{"compound": "bare W(110) surface", "system": "band of the umbrella of CH3 bonded to C (mixed with the scissor of CH2 bonded to C and Ru; C-C stretch of CH2 bonded to C and Ru; the lower in wavenumber of 2 such; one mode per cell) at the reacting site after the step Ru(dmbd)(CO)3 → Ru(dmbd)(CO)2* + CO* (dmbd = 2,3-dimethylbutadiene), computational cell 1.1 nm² in area", "method": "r2SCAN+rVV10", "remark": "the product may have lower forms", "relative weight of the specified vibration in the band [%]": 36}
{"compound": "HZO (HfZrO4)", "space_group": "Pc", "system": "Y(Zr)-Y(Zr) pair, ordered alloy, ground-state structure in each charge state", "method": "DD-r2SCAN", "remark": "not checked against measurements", "V_rel (q = 0) [Å^3]": 16.7, "strain derivative of the formation energy in charge state 0 under tensile biaxial strain in the (001) plane [meV/%]": -272, "slope of defect formation energy vs. axial tensile strain, uniaxial stress in the [100] direction, q = 0 [meV/%]": 7}